[MACE-MPA-0 (machine-learned potential)] AgCuZn₂ [R3̄m, no. 166]: formation energy per atom = -0.03 eV per atom
[HISS] TiPd₉Al₂ [P4/mmm, no. 123], Pt dopant on a Pd site (PtPd) (site 3 of 4), 1 in 36: N(E) within ~0.4 eV of EF = 0.384 states/eV per atom